First-principles data

When a neutral chromium monovacancy (site 3 of 3) in Cr₂S₃ [R3̄, #148] (simulation box of 30 atoms) is calculated with DFT-PBEsol (remark: doubtful: the moment doesn't fit the electron count, so bands are partly filled on this k-mesh), the M_tot per cell is 1.628 μB and the maximum local spin moment is 2.335 μB.
When a neutral nitrogen monovacancy (site 2 of 3) in AlGaN₃Sc [Imm2, #44] (simulation box of 30 atoms) is calculated with DFT-PBE (remark: doubtful), the M_tot per cell is 0.262 μB and the maximum local spin moment is 0.029 μB.
When a vanadium dopant on a titanium site in rhombohedral BaO₃Ti (+1% (0001) epitaxial strain, dopant fraction 1/7) is calculated with DFT-PBEsol, the M_tot per cell is 1 μB and the maximum local spin moment is 0.590 μB.
When a neutral hydrogen monovacancy in a sheet of HLiO (simulation box of 24 atoms) is calculated with DFT-PBE, the M_tot per cell is 1 μB and the maximum local spin moment is 0.720 μB.
When N substituting for O (next to 1 Ta) in Sr4AlTaO8 [C2/m] (6.25% N) is calculated with DFT-PBEsol, the M_tot per cell is 1 μB and the maximum local spin moment is 0.830 μB.
When a niobium dopant on a zirconium site in cubic perovskite CaO₃Zr (12.5% Nb doping) is calculated with DFT-r2SCAN (remark: doubtful), the M_tot per cell is 0.332 μB and the maximum local spin moment is 0.190 μB.
When a neutral interstitial lithium atom in Ge₃Si₈Sn [P3m1, #156] (simulation box of 36 atoms) is calculated with DFT-r2SCAN (remark: doubtful), the M_tot per cell is 0.371 μB and the maximum local spin moment is 0.009 μB.
We ran DFT-PBEsol on S substituting for Br (4-fold site) in CsAgBr2 [P21/m] (1 in 16) and found that its M_tot per cell is 0.956 μB and its maximum local spin moment is 0.143 μB.
When Zr substituting for Lu in LuGaO3 [P3m1] (under -3.6% of biaxial strain in the (0001) plane (on the ordered crystal's own axes), 14.3% Zr) is calculated with DFT-PBE (remark: doubtful), the M_tot per cell is 0.000 μB and the maximum local spin moment is 0.000 μB.
We ran DFT-PBEsol on a neutral Li vacancy (next to 8 Li) in Li3Sb [Fm-3m] (32-atom cell) (remark: doubtful: the moment doesn't fit the electron count, so bands are partly filled on this k-mesh) and found that its M_tot per cell is 0.625 μB and its maximum local spin moment is 0.034 μB.
We ran HSEsol on a neutral tungsten monovacancy (site 3 of 3) in ordered W₀.₇₅Mo₀.₂₅Se₂ [Pmm2, #25] (simulation box of 24 atoms) (remark: doubtful) and found that its M_tot per cell is 0.000 μB.
We ran PBE+D3(BJ) on a neutral Mo vacancy (next to 3 Se and 3 Te) in Mo2Se3Te [P3m1] (24-atom cell) (remark: doubtful: the moment doesn't fit the electron count, so bands are partly filled on this k-mesh) and found that its M_tot per cell is 0.731 μB and its maximum local spin moment is 0.077 μB.
We ran vdW-DF-C09 on a neutral magnesium monovacancy in ordered Mg₀.₅Zn₀.₅O [Pmc2₁, #26] (simulation box of 32 atoms) and found that its M_tot per cell is 2 μB and its maximum local spin moment is 0.354 μB.
When a neutral cobalt monovacancy (6-fold site) in Co₃O₄ [I4₁/amd, #141] (simulation box of 28 atoms) is calculated with DFT-PBE (remark: doubtful: the moment doesn't fit the electron count, so bands are partly filled on this k-mesh), the M_tot per cell is 12.62 μB and the maximum local spin moment is 2.379 μB.
When a neutral copper monovacancy (2-fold site) in Cu₄O₃ [I4₁/amd, #141] (simulation box of 28 atoms) is calculated with DFT-r2SCAN (remark: doubtful), the M_tot per cell is 6.134 μB.
When an aluminum dopant on a silicon site (site 4 of 4) in C₂SiTi [P3m1, #156] (1 out of 12) is calculated with DFT-PBE (remark: doubtful), the M_tot per cell is 0.058 μB and the maximum local spin moment is 0.005 μB.
We ran DFT-PBE on a silicon dopant on an arsenic site in AsHgK₄P [R3m, #160] (1 out of 4) and found that its M_tot per cell is 1 μB and its maximum local spin moment is 0.171 μB.
We ran DFT (LDA) on a neutral gallium monovacancy (site 2 of 2) in Al₃Ga₂InN₆ [P1, #1] (simulation box of 36 atoms) and found that its M_tot per cell is 3 μB and its maximum local spin moment is 0.650 μB.
We ran DFT-PBEsol on a neutral zinc monovacancy in B1 OZn (simulation box of 54 atoms) (remark: doubtful: the moment doesn't fit the electron count, so bands are partly filled on this k-mesh) and found that its M_tot per cell is 1.728 μB and its maximum local spin moment is 0.065 μB.
We ran PBEsol+D3 on a copper dopant on a magnesium site (site 2 of 2) in ordered Mg₀.₂₅Zn₀.₇₅O [Cm, #8] (1 out of 4) and found that its M_tot per cell is 1 μB and its maximum local spin moment is 0.557 μB.
We ran WC on a silicon dopant on a nitrogen site (next to 6 Sc) in ordered Ga₀.₂₅Sc₀.₇₅N [P4/mmm, #123] (6.25% Si doping) (remark: doubtful) and found that its M_tot per cell is 0.000 μB and its maximum local spin moment is 0.000 μB.
When Nb substituting for W in WMoO6 [P4mm] (under -1.5% of biaxial strain in the (001) plane, 1 in 4) is calculated with DFT-PBE (remark: doubtful), the M_tot per cell is 0.002 μB and the maximum local spin moment is 0.000 μB.
When an indium dopant on a tin site in Se₆Sn₂Ti [P3̄m1, #164] (1 out of 8) is calculated with PBE+D3(BJ) (remark: doubtful), the M_tot per cell is 0.002 μB and the maximum local spin moment is 0.000 μB.
When a neutral In vacancy (site 2 of 2) in bixbyite In2O3 [Ia-3] (40-atom cell) is calculated with mBJ, the M_tot per cell is 3 μB and the maximum local spin moment is 0.439 μB.